Computed values

[r²SCAN] 3C-SiC [F-43m], Cl on C's site, in its lowest form at each charge (remark: not checked against measurements): double donor level (+/2+) above E_v = 1.42 eV, pressure coefficient of the (+2/+1) charge transition level with respect to the valence band edge = 1 meV/GPa, d[E_C − ε(+2/+1)]/dP = -4 meV/GPa
[RPBE] Mg at the fcc Cu Σ13 (320)[001] symmetric tilt boundary, Γ = 1/0.69 atoms/nm² (remark: only its sign in r2SCAN was checked against measurements): Δ(2γ_int) per solute atom in the Rice-Wang model, solute at its most stable site on either fracture surface (negative = embrittling) = 0.09 eV
[r²SCAN+rVV10] unsupported (0001) nanosheet of 2 cation layers taken from the wurtzite polymorph of ZnO (P6_3mc), bare, faces named by its polarization as cut (remark: this method missed its lab check; the film left that phase as it relaxed, and what it became depends on the search): cation interlayer relaxation Δd_1,2 vs. bulk (counted from the P+ surface) = -10.9 %
[a collision-limit estimate on ωB97M(2)//PBE0-D3(BJ)] the gas-phase reaction B(GeH3)Cl2 → BCl2 + GeH3 (remark: not checked against measurements): upper-limit estimate of log10(k_∞ / s⁻¹) at T = 200 °C = -20.1, upper-limit estimate of log10(k_∞ / s⁻¹) at T = 300 °C = -13.5, upper-limit estimate of log10(k_∞ / s⁻¹) at T = 400 °C = -8.9
[HSE] c-In2O3, Ca(In), charge 0, spin 1/2, on the In site with 6 O at a mean 2.18 Å, about C1 symmetry, nucleus: O with 2 In at 2.16 to 2.23 Å and 1 Ca at 2.42 Å, with the most spin (remark: a lower, rearranged state exists): p-orbital spin population in the atom's PAW sphere = 0.629 electrons
[r²SCAN+rVV10] pristine W(110), tetraisopropoxohafnium adsorbed on a full inhibitor layer of acetylacetone (enol) (bound by Hacac → C5H7O2* + ½ H2; 2.7 per nm²), 1.48 nm² periodic slab model (remark: not checked against measurements): adsorption energy for molecular (undissociated) adsorption, negative if favourable = -0.92 eV
[PBEsol ΔSCF on HSE06 geometries] SiO2 on Si(001), Si atom (bonded to 5 O at 1.65 to 1.81 Å; 1.8 Å from the defect's centre; 3.6 Å into the amorphous SiO2 from the interface) at an O dangling bond (backed by one Si) (charge -1; 4.0 Å into the amorphous SiO2 from the interface) in a stack (remark: atoms' shifts narrowly missed their lab check; one small model of the interface; the frozen core made Si's shifts 12% too large in test molecules; includes this model's interface dipole): silicon 2p core-electron binding energy relative to its average inside the Si with the defect absent = 2.78 eV, Si 2p core-level shift in the initial-state approximation, relative to the average for atoms inside the silicon in the absence of the defect = 0.71 eV, final-state contribution to the Si 2p core-level shift relative to the mean line inside defect-free Si = 2.07 eV
[HSE06-D3(BJ)//r²SCAN+rVV10] H-passivated Si(001)-(2×1) with +1.5% biaxial in-plane strain, reaction Si3H8(g) + H* → SiH3* + Si2H6(g) (exchange with a surface group; the molecule's Si atom gives one of its own H atoms to the leaving group, and takes the surface's) at a surface Si atom, 2.44 nm² simulation cell (remark: not checked against measurements; the saddle covers only part of the step): activation barrier relative to the adsorbed state = 2.00 eV, saddle-point energy relative to the separated reactants = 1.33 eV, ΔE‡_rev (adsorbed products) = 2.02 eV, overall activation energy, largest rise from any state to a later one, with desorption included = 2.00 eV
[HSE06 on r²SCAN+rVV10 geometries] the 180° domain wall on (110) in tetragonal PbTiO3, held at its room-temperature lattice (remark: not checked against measurements): calculated band gap (of a single domain, on the supercell's k-mesh) = 2.9 eV, calculated band gap (with the walls, on the supercell's k-mesh) = 2.9 eV, VBM shift relative to a single domain = -0.04 eV, conduction band minimum relative to that of a single domain = -0.04 eV
[r²SCAN] CoSi [P2_13], free-standing wire, 0.78 nm across and running along [100],, 20 atoms per unit cell, composition Co10Si10, T = 300 K, transport along the wire axis (remark: not checked against measurements; magnetic here, unlike the bulk, perhaps spuriously; functionals differ widely on its moments): ballistic conductance G_b = 1.83 G₀, G_ballistic/A = 0.295 ×10¹⁵ S/m², conductance per unit cross section relative to bulk in the ballistic limit = 4.50, conductivity relative to bulk at the same constant relaxation time = 7.87, percentage of ballistic conductance carried by majority-spin electrons = 28 %
[optB88-vdW//rev-vdW-DF2] Al(Me-amd)Cl adsorbed on Al/Rh-terminated RhAl(110), Me-amd: N,N'-dimethylacetamidinate (remark: the same calculation in rev-vdW-DF2 missed its lab check): formation energy E_f with respect to solid aluminum and gaseous CH4, NH3, HCl and H2 = -0.09 eV
[GGA-PBEsol] Ca atom adsorbed on Ca-terminated C15-Al2Ca(311), bulk-truncated surface, most stable termination (remark: not checked against measurements; this ideal face wouldn't be stable in equilibrium): E_form^eff (T = 300 °C, vs. bulk crystal at exact stoichiometry) = 0.11 eV